Al-doped (112̄1)[11̄00] symmetric tilt GB in hcp Ru, solute concentration at the boundary of 1 atom/0.84 nm²; DFT (r2SCAN) (remark: this method missed its lab check); segregation energy from a substitutional site in bulk Ru (negative if bound) (most stable site): -0.57 eV